AgInNi3 (space group P-1) was studied in DFT-PBEsol, where its spin polarization near the Fermi level equals -12.52 % and its largest local magnetic moment (spin contribution) equals 0.200 Bohr magnetons.